## HCOOH(ads) → HCOO(ads) + H(ads) on Me-amd-precovered (3.1 nm⁻²) Ru(0001), 1.59 nm² cell, Me-amd: N,N'-dimethylacetamidinate
RPBE//rev-vdW-DF2 results
remark: the reactant is unbound in this method, so this means little
ETS − EIS, with the adsorbed reactant as initial state: 0.56 eV

## α-cristobalite SiO2(101) with 4.9 single silanols per nm², band of the scissor of CH2 bonded to C and N (mixed with the antisymmetric deformation of CH3 bonded to C; 2 modes per cell) at the reacting site after the step O-H* + SiMe3(NEt2) → O-SiMe2(NEt2)* + CH4, 1.6 nm² cell
r2SCAN+rVV10 results
remark: not checked against measurements; the product may have lower forms
IR intensity per cell from the dynamic dipole normal to the surface: 0.8 km/mol

## I-covered Nb(110) at a coverage of 3.3 I atoms/nm², starting from the clean surface, 0.92 nm² cell
r2SCAN+rVV10 results
mean Bader charge before modification of surface Nb bonded to 1 I of the added atoms: -0.10 e
mean Bader charge of surface Nb bonded to 1 added I, after modification: 0.07 e
avg. Nb-Nb back bond length, surface before modification, intact bonds, surface Nb with 1 added I: 2.827 Å
final mean length of surviving Nb–Nb back bonds at surface Nb coordinated by 1 added I: 2.844 Å

## Si-N bond scission by aqueous NH3 in Si(NHSiH3)3-NH2 (a model cluster for Si3N4), 3 further explicit waters, etchant at 1 mol/L, associative path
LC-ωPBE-D3(BJ)/SMD//B3LYP-D4 results
remark: this method missed its lab check; the change with temperature is unreliable; ωB97M-V's Si-N barriers are far below those from measured etch rates
log10 of the Eyring rate constant per bond (s⁻¹) at 80 °C and 1 M etchant: 0.8

## the reaction Ta(Cp)* → Ta(cyclo[CCHCHCHCH])* + H* on Si-terminated TaSi2(10-12) precovered with 11.8 Si per nm², 1.53 nm² cell
RPBE//rev-vdW-DF2 results
ETS − EIS, with the adsorbed reactant as initial state: 2.18 eV
reverse activation barrier from the separately adsorbed products: 1.78 eV
change in transition-state energy from the clean surface, with both energies relative to the gas: 0.06 eV

## gaseous Pd(allyl)F, name: (allyl)fluoropalladium
G0W0@ωB97X-D3(BJ)//ωB97X-D3(BJ) results
remark: not checked against measurements
ionization energy of occupied level 7, counted from the highest, degenerate levels grouped: 12.1 eV
ionization energy of occupied level 8, counted from the highest, degenerate levels grouped: 12.5 eV
ionization energy of occupied level 9, counted from the highest, degenerate levels grouped: 13.3 eV
ionization energy of occupied level 10, counted from the highest, degenerate levels grouped: 14.6 eV
ionization energy of occupied level 11, counted from the highest, degenerate levels grouped: 15.2 eV
ionization energy of occupied level 12, counted from the highest, degenerate levels grouped: 16.1 eV

## InGaZnO4 (amorphous, low density, 5.53 g/cm³), H atom (neighbours Ga at 1.73 Å (which has 2 O), Zn at 1.78 Å (4 O), Zn at 2.24 Å (4 O); nearest O at 2.66 and 2.67 Å) at an O vacancy holding one H (charge 0; as H on metal; the missing O was bonded to 1 Ga and 2 Zn; nearest metals Zn at 1.6 Å, Zn at 1.8 Å, Ga at 2.2 Å, Zn at 3.3 Å and Ga at 3.3 Å)
HSE06 on r2SCAN geometries results
remark: not checked against measurements; a learned potential made the glass; this form is never the stable one in HSE06
one-third of the trace of the ¹H hyperfine tensor: 97 MHz
principal hyperfine parameter Aii of ¹H (smallest in magnitude): 92.0 MHz
¹H hyperfine coupling tensor principal component (intermediate in magnitude): 93.0 MHz
¹H A-tensor principal value (largest by absolute value): 106 MHz

## hydroxylated α-Al2O3(0001), with 5.1 terminal OH and 5.1 bridging OH per nm², surface O atom (bonded to H and Al, and to Si of the adsorbate; donating an H bond to O; 0.1 Å below the adsorbate-free surface's top heavy atom) beside reacted SiMe3Cl (split into C3H9Si (on O) and Cl (on Al)), coverage 0.73 per nm²
r2SCAN ΔSCF on r2SCAN+rVV10 geometries results
remark: its lab check passed, but had no case like this; other products may be lower
O 1s core ionization energy (relative to the vacuum level of the surface with no adsorbate, calibrated using one experimental peak): 539.34 eV
ΔEB(O 1s) relative to the substrate line: 2.81 eV
O 1s CLS in the initial-state approximation, relative to the substrate peak: 2.21 eV
O 1s final-state shift vs. the substrate line: 0.60 eV